At the r2SCAN level, the (001) surface of Ca3Ga2O6 (space group I4/mmm) (ending in O over Ca, from the bulk band edges) shows an electron affinity (EA) of 2.6 eV.

At the r2SCAN level, the (10-11) surface of Sr6Rh5O15 (space group R32) (ending in O over SrRh, from the bulk band edges) shows an electron affinity (EA) of 3.4 eV.

According to r2SCAN, a BiCa2O4(1 1 1) slab (space group Fd-3m, no. 227) (top layer 2.5 O (out of 4 O), then 3 Ca, from the bulk band edges) has an electron affinity (EA) of 6.0 eV.

According to r2SCAN, the (100) surface of YB3O6 (space group Ibam) (ending in 2 O over B, from the bulk band edges) has an electron affinity (EA) of 1.3 eV.

At the HSE06 level, a C18H32MnN2O8P2(0 1 0) slab (space group P-1, no. 2) (top layer H, then H, CH (out of CH2O), 2 H (out of C2H3), H, C2H (out of C2H3), CO, HO (out of CH2O), H, P and 2 H, from the bulk band edges) shows an electron affinity (EA) of 2.8 eV.

According to r2SCAN, the (10-1) surface of NaPTeO5 (space group P-1) (ending in Na over O, from the bulk band edges) has an electron affinity (EA) of 1.6 eV.

According to r2SCAN, a Cu2La2O5(0 1 0) slab (space group Pbam, no. 55) (top layer O, then La, from the bulk band edges) has an electron affinity (EA) of 3.6 eV.

According to HSE06, a SnAg2SrSe3S(1 -1 1) slab (space group P1, no. 1) (top layer 2 Se, then SrAg2Sn, from the bulk band edges) has an electron affinity (EA) of 4.3 eV.

According to HSE06, a La2Si3O9(10-11) slab (space group P6_3/m, no. 176) (top layer SiO, then O, from the bulk band edges) has an electron affinity (EA) of 1.4 eV.

According to HSE06, a rock-salt SrS(1 0 0) slab (space group Fm-3m, no. 225) (top layer SrS, then SrS, from the bulk band edges) has an electron affinity (EA) of 1.7 eV.

At the HSE06 level, the (2-1-16) surface of InIrSe3 (space group R-3) (ending in Se over Se and In2Ir2Se2, from the bulk band edges) shows an electron affinity (EA) of 4.9 eV.

At the HSE06 level, a ZrZnMgO4(0 0 1) slab (space group Imma, no. 74) (top layer Zr2O4, then Zn, from the bulk band edges) shows an electron affinity (EA) of 1.9 eV.